Formula; Symmetry; Case; Method; Remark; Principal ²⁵Mg hyperfine value (smallest in size) [MHz]; Principal ²⁵Mg hyperfine value (middle in size) [MHz]; Principal ²⁵Mg hyperfine value (largest in size) [MHz]
MgO (magnesia); Fm-3m; B_Mg defect, charge 0, spin 1/2, about C3v symmetry, nucleus: Mg with 6 O at 2.03 to 2.12 Å and 1 B at 2.53 Å, 2.53 Å from the atom with the most spin, mean of 3 alike; HSE06 hybrid DFT; the isotropic part lacks core polarization; -3.46; -3.51; -3.93